According to r2SCAN-D4//ωB97X-D3(BJ), the gas-phase dissociative electron attachment e⁻ + InMe(Me-amd) → InMe⁻ + Me-amd (Me-amd: N,N'-dimethylacetamidinato) (remark: not checked against measurements) has a reaction threshold energy from thermochemistry at 0 K of 1.67 eV.
According to B2GP-PLYP-D3(BJ)//ωB97X-D3(BJ), the gas-phase dissociative electron attachment e⁻ + GeH(OH)3 → GeH(OH)2 + OH⁻ (remark: not checked against measurements) has a reaction threshold energy from thermochemistry at 0 K of 2.78 eV.
According to B2GP-PLYP-D3(BJ)//ωB97X-D3(BJ), the electron-attachment-induced fragmentation of vapor-phase HfCl<sub>3</sub>(NCO) into HfCl<sub>2</sub>(NCO)⁻ and neutral Cl (remark: not checked against measurements) has a reaction threshold energy from thermochemistry at 0 K of 3.94 eV.
At the B2GP-PLYP-D3(BJ)//ωB97X-D3(BJ) level, the gas-phase DEA reaction MoO<sub>2</sub>ClBr + e⁻ → MoO<sub>2</sub>Br + Cl⁻ (remark: not checked against measurements) shows a reaction threshold energy from thermochemistry at 0 K of 0.86 eV.
According to PBE0-D3(BJ)//ωB97X-D3(BJ), the gas-phase dissociative electron attachment e⁻ + TiCl3(OSiMe3) → TiCl3⁻ + OSiMe3 (remark: not checked against measurements) has a reaction threshold energy from thermochemistry at 0 K of 2.65 eV.
At the r2SCAN-D4//ωB97X-D3(BJ) level, the gas-phase dissociative electron attachment e⁻ + NbMe → Nb + CH3⁻ (remark: not checked against measurements) shows a reaction threshold energy from thermochemistry at 0 K of 2.50 eV.
According to ωB97M-V//ωB97X-D3(BJ), the gas-phase ion-pair formation e⁻ + GeMe3(CH2tBu) → GeMe3⁻ + CH2tBu⁺ (rearranged) + e⁻ (remark: not checked against measurements) has a reaction threshold energy from thermochemistry at 0 K of 8.47 eV.
According to B2GP-PLYP-D3(BJ)//ωB97X-D3(BJ), the gas-phase dissociative ionization e⁻ + Rh(iPr-amd)(CO) → Rh(iPr-amd) + CO⁺ + 2 e⁻ (iPr-amd: N,N'-diisopropylacetamidinato) (remark: not checked against measurements; a ground state's spin is unsure) has a reaction threshold energy from thermochemistry at 0 K of 16.73 eV.
According to PBE0-D3(BJ)//ωB97X-D3(BJ), the gas-phase ion-pair formation e⁻ + Sn(tBu)(NMe2) → Sn(NMe2)⁻ + tBu⁺ + e⁻ (remark: not checked against measurements) has a reaction threshold energy from thermochemistry at 0 K of 7.81 eV.
According to ωB97M-V//ωB97X-D3(BJ), the gas-phase dissociative ionization e⁻ + AlF3(NHMe2) → AlF2(NHMe2) + F⁺ + 2 e⁻ (remark: not checked against measurements) has a reaction threshold energy from thermochemistry at 0 K of 24.69 eV.
At the CCSD(T)//ωB97X-D3(BJ) level, the dissociative (e,2e) ionization of gas-phase SnF(OH) to OH⁺ and neutral SnF (remark: not checked against measurements) shows a reaction threshold energy from thermochemistry at 0 K of 17.09 eV.
At the B2GP-PLYP-D3(BJ)//ωB97X-D3(BJ) level, electron-impact cracking of MoO<sub>2</sub>Cl<sub>2</sub>(OH<sub>2</sub>) gas to MoOCl<sub>2</sub>(OH<sub>2</sub>)⁺ + O + 2e⁻ (remark: not checked against measurements) shows a reaction threshold energy from thermochemistry at 0 K of 13.83 eV.
According to ωB97M-V//ωB97X-D3(BJ), the gas-phase dissociative electron attachment e⁻ + RuMe → Ru + CH3⁻ (remark: not checked against measurements; an atom's spin-orbit lowering may be too small) has a reaction threshold energy from thermochemistry at 0 K of 2.29 eV.
At the r2SCAN-D4//ωB97X-D3(BJ) level, the gas-phase dissociative ionization e⁻ + InMe2(nBu) → InMe(nBu)⁺ + CH3 + 2 e⁻ (remark: not checked against measurements) shows a reaction threshold energy from thermochemistry at 0 K of 7.99 eV.
At the B2GP-PLYP-D3(BJ)//ωB97X-D3(BJ) level, the gas-phase dissociative electron attachment e⁻ + MeCH=NH → CH3CNH + H⁻ (parent molecule: ethanimine) (remark: not checked against measurements) shows a reaction threshold energy from thermochemistry at 0 K of 3.44 eV.
At the PBE0-D3(BJ)//ωB97X-D3(BJ) level, the gas-phase dissociative ionization e⁻ + GaH2(SMe) → GaH2⁺ + SMe + 2 e⁻ (remark: not checked against measurements) shows a reaction threshold energy from thermochemistry at 0 K of 10.53 eV.